{"formula": "the reaction AlH2(hfac)* → AlH(hfac)* + H* on Al/Cu-terminated θ-CuAl2(101)", "case": "hfac: hexafluoroacetylacetonate", "xc": "RPBE//rev-vdW-DF2", "remark": "this method puts whole depositions too far uphill", "energy change of the surface reaction, each species adsorbed on its own [eV]": -0.40}
{"formula": "vitreous Y2Si2O7", "case": "reaction Y-O + NH3 → Y-NH2 + H-O of one molecule with one Y-O bond, for one 2.39 Å bond chosen for a low-energy transition state, attacked Y bonded to 8 O, leaving O bonded to 1 Si and 2 Y at 92° and 112° to that bond", "xc": "r2SCAN on r2SCAN+rVV10 geometries", "remark": "the same calculation in r2SCAN+rVV10 missed its lab check on reaction energies; a learned potential made the glass; other bonds change too; the search is unsure in glasses with a metal", "net reaction energy E_rxn (reference: molecule in vacuum and empty glass matrix, negative values favorable) [eV]": 0.35}